With r2SCAN+rVV10, we obtain for adsorbed CH4 on fluorinated bixbyite-phase Y2O3(111) with a bridging F density of 3.1 nm⁻² (molecular adsorption, coverage 0.52 nm⁻²) a shortest nonbonded H···Y distance between adsorbate H and surface Y of 3.06 angstrom and a largest-magnitude change in C-H bond length on adsorption (signed) of 0.006 angstrom.